Computed values

Task: estimate the r2SCAN meta-GGA result for Ga5N3As2 in R3m (remark: without LO-TO splitting).
Answer: ω_max(Γ) 644 1/cm

Q: What does DFT-LDA give for Zr2As in I4/mmm (on the lattice of Ti2As)?
A: The calculated bandgap is 0.00 eV.

Q: What does r2SCAN meta-GGA give for Ru5Ni in P-6m2 (at 5 GPa)?
A: The length of lattice vector a is 2.675 Å, the c-axis lattice parameter is 12.49 Å, the calculated density is 12.11 g cm⁻³, the mean NN distance is 2.575 Å, the shortest Ni–X distance (X in the first shell) is 2.542 Å and the distance from Ni to its farthest first-shell neighbor is 2.675 Å.

Task: estimate the DFT (PBEsol) result for Zr8LiPdAg2 in I4/mmm.
Answer: calculated bandgap 0.00 eV

Task: estimate the r2SCAN meta-GGA result for MoZrCrRu in P4mm.
Answer: enthalpy of formation -0.02 eV/atom

Q: What does DFT (PBEsol) give for Ba4Hf3O10 in I4/mmm (+2.25% shear strain between [100] and [001])?
A: The E_strain is 1.486 meV atom⁻¹ and the shear stress is 1.393 GPa.

Task: estimate the DFT (PBEsol) result for SrCa2F6 in P-31m (remark: without LO-TO splitting).
Answer: ω_max(Γ) 391 1/cm

Task: estimate the PET-OMat-S (machine-learned potential) result for CoPt3Si8 in Cmmm (remark: without LO-TO splitting).
Answer: ω_max(Γ) 392 1/cm

Task: estimate the HISS result for RhTeS2 in C2/m (+2.4% biaxial strain in the (001) plane).
Answer: lowest optical-branch frequency at the BZ center (negative for an imaginary mode) -34.23 1/cm

Q: What does DFT-LDA give for Zr2SiPTe2 in P-4m2 (remark: doubtful: it includes the strain energy of another functional's geometry)?
A: The enthalpy of formation is -0.98 eV/atom.

Task: estimate the SCAN result for ScInN2 in R-3m.
Answer: electron band mass 0.46 m0

Task: estimate the HSE06 hybrid DFT result for PtAu2 in C2/m (-1.2% uniaxial strain along [100]).
Answer: calculated bandgap 0.00 eV

Task: estimate the r2SCAN meta-GGA result for NaKS in F-43m.
Answer: electron band mass 0.35 m0

Q: What does PET-MAD-S 1.6 (machine-learned potential) give for PNO in I212121 (+1% biaxial strain in the (010) plane)?
A: The lowest optical-branch frequency at the BZ center (negative for an imaginary mode) is 214.4 1/cm, the orientation-averaged phonon thermal conductivity at 300 K is 51.90 W/m·K and the κ_l,avg (300 K, no isotope scattering) is 51.96 W/m·K.

Q: What does r2SCAN+SOC give for Fr3CsPt2H4 in Amm2 (+3% biaxial strain in the (100) plane)?
A: The E_strain is 4.744 meV atom⁻¹ and the mean in-plane stress (negative in compression) is 0.840 GPa.

Q: What does MACE-MPA-0 (machine-learned potential) give for ordered Hg0.75Zn0.25Se in I-42m?
A: The enthalpy of formation is -0.33 eV/atom.

Q: What does HSE06 hybrid DFT give for ScAgTiS4 in Imma?
A: The calculated bandgap is 0.64 eV.

Task: estimate the r2SCAN meta-GGA result for GaIn4As3P2 in R3m (at 3 GPa).
Answer: length of lattice vector a 4.137 Å, c-axis lattice parameter 50.93 Å, calculated density 5.384 g cm⁻³, mean NN distance 2.512 Å, shortest Ga–X distance (X in the first shell) 2.419 Å and distance from Ga to its farthest first-shell neighbor 2.475 Å

Task: estimate the r2SCAN meta-GGA result for Li2RaGeSe4 in I-42m (+1.6% biaxial strain in the (001) plane) (remark: without LO-TO splitting).
Answer: ω_max(Γ) 281 1/cm

Q: What does sX-LDA give for In4As2PSb in I-4 (-1% biaxial strain in the (001) plane)?
A: The calculated lowest direct bandgap is 0.287 eV, the E_strain is 1.498 meV atom⁻¹ and the mean in-plane stress (negative in compression) is -0.842 GPa.

Q: What does HSE06 hybrid DFT give for KAuSe2 in P4/mbm (-3% biaxial strain in the (100) plane)?
A: The calculated lowest direct bandgap is 2.036 eV, the E_strain is 10.48 meV atom⁻¹ and the mean in-plane stress (negative in compression) is -2.010 GPa.

Q: What does HSE06 hybrid DFT give for ordered Zn0.75Cd0.25Te in Amm2?
A: The lowest optical-branch frequency at the BZ center (negative for an imaginary mode) is 15.95 1/cm.

Q: What does DFT (PBEsol) give for PbRhCl6 in R-3m (on the lattice of BaRhCl6)?
A: The average DOS within approximately ±0.2 eV of the Fermi level is 0.818 states/eV per atom, the spin polarization P close to the Fermi level is -34.06 % and the maximum site-projected spin moment is 0.403 μ_B.

Q: What does r2SCAN meta-GGA give for Lu3SeP2 in Immm?
A: The lowest optical-branch frequency at the BZ center (negative for an imaginary mode) is 82.68 1/cm.

Task: estimate the HSE06 hybrid DFT result for MoSi2-type Au2Al (+0.8% uniaxial strain along [110]) (remark: doubtful: the k-mesh, or the interpolation on it, may be too coarse; without LO-TO splitting).
Answer: ω_max(Γ) 202 1/cm

Q: What does MACE-MPA-0 (machine-learned potential) give for Ni3C in R-3c (+2.4% biaxial strain in the (0001) plane, other dimensions held) (remark: without LO-TO splitting)?
A: The ω_max(Γ) is 570 1/cm.

Task: estimate the EAM (force field) result for TiAg3 in P6_3/mmc (-2% biaxial strain in the (0001) plane) (remark: without LO-TO splitting).
Answer: ω_max(Γ) 244 1/cm

Task: estimate the TASK result for Mg2ZnAs2 in P3m1.
Answer: calculated lowest direct bandgap 1.949 eV

Q: What does PET-OMAD-S (machine-learned potential) give for ordered Ga0.8In0.2Sb in Imm2?
A: The Debye temperature from elastic constants is 223.2 K.

Task: estimate the HSE06 hybrid DFT result for chalcopyrite ZnSnAs2 (-2.4% uniaxial strain along [001]).
Answer: lowest optical-branch frequency at the BZ center (negative for an imaginary mode) 65.31 1/cm

Task: estimate the r2SCAN meta-GGA result for wurtzite BP in P63mc (-1.6% uniaxial strain along [0001]).
Answer: E_strain 4.736 meV atom⁻¹ and uniaxial tensile stress (negative in compression) -8.056 GPa

Task: estimate the DFT (PBEsol) result for CaAuAs in P6_3mc.
Answer: bulk modulus B_0 64 GPa